Simulation summary

Formula & Space group & Case & Theory & Remark & Result \\
\hline
the reactant complex of the gas-phase protolysis Al(CH3CH(CH3)O)(CH3)2 + PH3 → Al(CH3CH(CH3)O)(CH3)(PH2) + CH4 & - & singlet & PW6B95-D3(BJ)//ωB97X-D3(BJ) & not checked against measurements & H − H(separated reactants) at 298 K -37.0 kJ/mol \\
decomposition of surface-bound Al(CH3)I to surface-bound Al(CH3) and iodine adatom on Cu(111) & - & - & rev-vdW-DF2 & - & Al–I distance in the transition state, breaking bond 3.35 Å; ν‡ (magnitude of the imaginary frequency, fixed slab) 45 cm^-1; net charge on the adsorbate at the saddle point (Bader partitioning) 0.65 e; E_ZPE(TS) − E_ZPE(IS) 0.00 eV \\
amorphous 2:1:3 indium-gallium-zinc oxide & - & O atom (bonded to 1 In, 1 Ga and 1 Zn at 1.85 to 2.10 Å), defect-free quenched configuration #7 & r²SCAN with semicore states & such values missed their lab check; a learned potential made the glass & ¹⁷O NMR quadrupolar coupling parameter C_Q 4.13 MHz \\
Pd2Si & #189 & potassium incorporated on the silicon sublattice, most favorable crystallographically distinct site, rich conditions limited only by the pure elements or spontaneous vacancies, no other intermetallics or compounds included & r²SCAN & not checked against measurements & solution energy of K under Pd-rich conditions, relative to bulk K 1.27 eV; solution energy of K under Si-rich conditions, relative to bulk K 3.35 eV \\
alpha-quartz SiO2 & P3221 & vacancy of O next to interstitial H, net spin 1 μB at charge 0 and 0 μB at charge -1, in a metastable form at charge 0 & HSE06 & one charge is never the lowest (negative U); one vibration describes it poorly; such values missed their lab check & S_HR in charge state 0, from the geometry of charge state -1 63; effective vibrational energy ħΩ of the charge 0 state along the 0/-1 configuration coordinate 31 meV; S_HR in charge state -1, from the geometry of charge state 0 62; effective vibrational energy ħΩ of the charge -1 state along the 0/-1 configuration coordinate 39 meV; luminescence band width at 0 K for capture of a hole by the defect with charge -1 0.54 eV \\
reaction SiH2I2* → SiH2I* + I* on Si-terminated PtSi(011) (axes b < a < c) precovered with 4.4 PF3 per nm² & - & supercell area of 1.58 nm² & rev-vdW-DF2 & this method missed its lab check on clean surfaces' barriers; the layer has a lower arrangement that the search missed; the surface itself rearranges; the layer rearranges into a higher form than its reference, and a lower one may exist; the search may have missed a lower arrangement of the layer; it binds differently on the clean surface & change in apparent activation energy relative to the clean surface, both measured from the gas phase 0.61 eV \\
amorphous oxide of In and Ga in the atomic ratio 1:2 & - & O atom (of a hydroxyl; neighbours Ga at 1.87 Å (which has 4 O), Ga at 1.96 Å (6 O); H at 0.976 Å; 0.98 Å from the defect) at interstitial H (charge +1; as a hydroxyl; nearest metals Ga at 2.4 Å, Ga at 2.5 Å, In at 3.0 Å, Ga at 3.2 Å and Ga at 3.3 Å) & LAK ΔSCF on r²SCAN geometries & a learned potential made the glass; includes a lasting rearrangement of the glass; without the cell's charged background, about 0.2 eV higher per unit of positive charge & O 1s chemical shift in binding energy, referenced to the average of all O sites in the defect-free film 1.67 eV \\
an As vacancy near the interface of Al2O3 on In0.5Ga0.5As(110) & - & 7.1 Å into the In0.5Ga0.5As from interface 1, the upper (110) face of In0.5Ga0.5As against Al2O3, at a site bonded to 2 Ga + 2 In & r²SCAN & one site in one model; includes a wider rearrangement of the stack; the same calculation in HSE06 missed its lab check & effective correlation energy U for defect charge q = -1 0.59 eV; effective correlation energy U for defect charge q = -2 -0.06 eV \\
Hf substituted for one N atom in the top plane of the N-terminated ε-TaN(10-11) surface & - & Hf does not stay on-site when relaxed & rev-vdW-DF2 & this method missed its lab check on pure metals & E_sub(Hf_N), references solid Hf and gaseous NH3 − 3/2 H2 2.92 eV \\
beta-Si3N4 & #176 & carbon incorporated on the silicon sublattice, overall spin moment 1 μB when the defect charge is +1, 0 μB when it is 0 & HSE06 & one vibration describes it poorly; from an extrapolated curve; such barriers missed their lab check, and real ones can be far lower & classical barrier for hole capture at charge state 0 (configuration-coordinate diagram) 0.32 eV; Marcus barrier height for hole trapping at the defect with charge 0 0.18 eV \\
amorphous 2:1:2 indium-gallium-zinc oxide & - & O atom (bonded to 2 In and 1 Zn; 3.06 Å from the defect) at an O vacancy (charge +2; the missing O was bonded to 2 In, 1 Ga and 1 Zn; nearest metals Ga at 1.6 Å, Zn at 1.9 Å, In at 2.5 Å, In at 2.7 Å and In at 3.3 Å) & LAK on r²SCAN geometries & such values missed their lab check; a learned potential made the glass; includes a lasting rearrangement of the glass & ¹⁷O NMR quadrupolar coupling parameter C_Q 4.81 MHz \\
hydroxylated monoclinic HfO2(-111), with 2.3 terminal OH and 2.3 bridging OH per nm² & - & surface Hf atom (bonded to 6 O, and to N of the adsorbate; 1.8 Å below the adsorbate-free surface's top heavy atom) beside the adsorbed product of the step O-H* + O-Sn(NMe2)3* → (O)2Sn(NMe2)2* + HNMe2 (earlier: Sn(NMe2)4 binds at O-H and loses NMe2 as HNMe2), coverage 0.76 per nm² & PBEsol ΔSCF on r²SCAN+rVV10 geometries & its lab check passed, but had no case like this; its calibration, in a metal, may not carry over; the product may have lower forms; less sure for a transition metal in a compound & BE(Hf 4f7/2) relative to E_vac of the surface prior to adsorption (single-line experimental calibration) 21.01 eV \\
amorphous In-Zn oxide (In:Zn = 5:1) & - & O atom (bonded to 2 In and 2 Zn; 2.86 Å from the defect) at an O vacancy (charge +2; the missing O was bonded to 3 In; nearest metals In at 2.2 Å, In at 2.4 Å, In at 2.7 Å, Zn at 2.9 Å and In at 3.4 Å) & r²SCAN & not checked against measurements; a learned potential made the glass; without the cell's charged background, about 0.2 eV higher per unit of positive charge; with the core hole its sign may differ & initial-state O 1s core-level binding energy shift relative to the O average in the defect-free film 0.48 eV; defect-induced initial-state shift in the O 1s binding energy of the same atom 0.66 eV \\
GaP & - & gallium vacancy adjacent to interstitial hydrogen, charge 0, spin 1, about C3v symmetry, nucleus: H with 1 P at 1.41 Å, part of the defect, 2.86 Å from the atom with the most spin & HSE06 & - & ¹H principal hyperfine coupling constant (smallest in magnitude) -0.04 MHz; intermediate-magnitude principal value of the ¹H hyperfine tensor -0.04 MHz; ¹H principal hyperfine coupling constant (largest in magnitude) 1.89 MHz \\
bimolecular oxidative-addition reaction between Co(CH2CHCH2)(CO)2(g) and CH3OH(g) producing CoH(CH2CHCH2)(CH3O)(CO)2(g) & - & - & ωB97M-V//ωB97X-D3(BJ) & this method missed its lab check on activation energies & enthalpy of the singlet transition state relative to the separated reactants at 298 K 128.0 kJ/mol \\
third intermediate in the aqueous cleavage of the Si-N bond of Si(NH2)F2-NHSiH3 (a cluster model of silicon nitride) by H3PO4 with H3O⁺ & - & 3 further explicit waters, etchant at 1 mol/L, its parts already together, associative path; at this point: adduct & ωB97M-V/SMD//B3LYP-D4 & - & Wiberg bond order (WBO) of the silicon–nitrogen bond to the leaving group 0.48; IAO charge on the central Si atom 1.89 e; IAO charge on the leaving N -0.92 e \\
Ge(111), with one H on each top Ge atom & - & etch step (*Ge)3GeCl + HF(g) → (*Ge)2GeClF + *GeH (HF breaking the Ge-Ge back bond), 1.25 nm² cell & RPBE//r²SCAN+rVV10 & r2SCAN+rVV10 missed its lab check on barriers & activation energy E_a, referenced to the adsorbed state 2.34 eV; transition state energy with respect to the separated reactants 2.25 eV; transition-state energy relative to the final state, E_TS − E_FS 1.28 eV \\
amorphous In-Zn oxide (In:Zn = 2:1) & - & O atom (bonded to 2 In and 1 Zn; 2.89 Å from the defect) at an O vacancy holding two H (charge +2; as one H on metal and a hydroxyl; the missing O was bonded to 4 In; nearest metals In at 1.9 Å, In at 2.4 Å, In at 2.5 Å, In at 2.9 Å and Zn at 3.5 Å) & HSE06 on r²SCAN geometries & such values missed their lab check; a learned potential made the glass & ¹⁷O NMR quadrupolar coupling parameter C_Q 5.06 MHz \\
wurtzite InN & P63mc & Hf on In's site, charge +1, no free-carrier scattering, 1e20 defects/cm³, 300 K, relaxation-time approximation & r²SCAN + T-matrix and Boltzmann transport & this method missed its lab check on dopants that give free carriers; the defect's scattering is probably a little low & vibrational frequency below which modes carry 50% of the phonon heat flux 2.3 THz; MFP below which phonons contribute 50% of the lattice thermal conductivity 200 nm \\
iPr-dad adsorbed on Ni/Si-terminated NiSi(010) (axes b < a < c) & - & iPr-dad: 1,4-diisopropyl-1,4-diazabutadiene & r²SCAN+rVV10//rev-vdW-DF2 & the same calculation in rev-vdW-DF2 missed its lab check on binding energies & free energy of adsorption with harmonic vibrational contributions at 200 °C and 10 Pa -2.16 eV; free energy of adsorption with harmonic vibrational contributions at 300 °C and 10 Pa -1.84 eV; free energy of adsorption with harmonic vibrational contributions at 400 °C and 10 Pa -1.52 eV \\
bare monoclinic ZrO2(-111) & - & Cl atom (in Cl5W; bonded to W; Cl-W 2.27 Å; one of 2 alike) of reacted WCl6 (split into Cl5W (on O and Zr) and Cl (on Zr)), coverage 0.75 per nm² & r²SCAN on r²SCAN+rVV10 geometries & other products may be lower; less sure, as electrons probably drifted into a level that the hole pulls down & Bader charge of Cl with the core hole (hole charge included) 0.11 e; core-hole-induced increase in the adsorbate's Bader electron count (overestimates CT) 0.25 \\
GaN & - & platinum incorporated on the gallium sublattice, charge +1, spin 1, about Cs symmetry, nucleus: N with 3 Ga at 1.94 to 1.99 Å and 1 Pt at 2.03 Å, 2.03 Å from the atom with the most spin, mean of 2 alike & DD-PBE0 on HSE06 geometries & the ground state is unsure & ¹⁴N Fermi contact hyperfine constant 9.81 MHz; axial part b of the ¹⁴N hyperfine interaction (A∥ = a_iso + 2b) 4.48 MHz; ¹⁴N NQCC 2.06 MHz; site spin magnetisation (Voronoi-cell integration) 0.244 electrons \\
clean iridium (111) surface & - & ordered monolayer of the amine C4H11N (R-NH2 → RNH2*, R = butyl), 5.24 molecules/nm², 1 per cell & BEEF-vdW on rev-vdW-DF2 geometries & not checked against measurements; a thicker slab probably binds a little more strongly & monolayer formation energy per molecule from the uncoated substrate and the vapor (negative values favorable) -0.79 eV \\
the reaction Ni(CO)* → Ni* + CO* on Si-terminated NiSi2(111) precovered with 15.6 Ni per nm² & - & 1.15 nm² cell & r²SCAN+rVV10//rev-vdW-DF2 & this method puts whole depositions too far uphill & reaction energy with each species adsorbed separately 0.28 eV \\